Computed values

## SnPbGe2 (#156)
GGA-PBE results
lattice parameter a: 4.448 Å
lattice parameter c: 7.322 Å
theoretical density: 6.236 g/cm3
⟨dNN⟩: 2.716 Å
shortest interatomic distance: 2.704 Å